MACE-MPA-0+D3(BJ) (machine-learned potential) run on monoclinic Al2Ga2InP5 (space group #6) finished: polycrystalline shear modulus in the Voigt-Reuss-Hill approximation = 39.83 GPa, Young's modulus (Voigt–Reuss–Hill average) = 103.7 GPa, highest Γ-point phonon frequency of the simulation cell = 447.2 1/cm, ΔH_mix relative to Ga3Al2P5 (Cm) and In3Al2P5 (Cm) = 9.541 meV atom⁻¹, Poisson's ratio νH in the Hill approximation = 0.302, calculated Vickers hardness (empirical relation) = 6.014 GPa
MACE-MPA-0 (machine-learned potential) run on monoclinic N2OTiZr (space group #9) finished: polycrystalline shear modulus in the Voigt-Reuss-Hill approximation = 74.63 GPa, Young's modulus (Voigt–Reuss–Hill average) = 195.2 GPa, Poisson's ratio νH in the Hill approximation = 0.308, polycrystalline P-wave velocity = 7.271 km s⁻¹, polycrystalline shear wave velocity = 3.830 km s⁻¹, ΘD (elastic) = 557.6 K